At the r2SCAN level, Sn<sub>3</sub>Pd<sub>2</sub>NiLa<sub>3</sub> (P-62m) shows a states at the Fermi level of 0.23 per eV per atom. At the r2SCAN level, InV<sub>4</sub>Hf (F-43m) shows a states at the Fermi level of 0.87 per eV per atom. According to r2SCAN+rVV10, Sn<sub>2</sub>La<sub>5</sub>P<sub>2</sub> (Cmce) has a states at the Fermi level of 0.74 per eV per atom. At the r2SCAN+rVV10 level, Au<sub>2</sub>PdSb<sub>6</sub> (P-31m) shows a states at the Fermi level of 0.37 per eV per atom.